Computed values

## Mg2ZnBN3 (space group No. 194)
r2SCAN results
V/N: 12.1 Å³/atom

## YZrTe (space group No. 129)
HSE06 results
DOS within ~0.2 eV of E_F: 0.420 states/eV per atom

## Mg3Zn3HfO8 (space group No. 12)
SevenNet-l3i5 (machine-learned potential) results
G_H: 53.44 GPa
Hill Young's modulus E_H: 141.4 GPa
isotropic Poisson ratio (VRH): 0.323
longitudinal sound speed in the polycrystalline material: 5.942 km/s
polycrystalline transverse sound velocity: 3.041 km/s
θ_D from the mean sound velocity: 455.7 K

## Ba5Te3SSe (space group No. 8), +3.6% shear, axes [001] and [010]
PBEsol results
energy relative to the unstrained structure: 4.420 meV atom⁻¹
shear stress σ_s: 1.029 GPa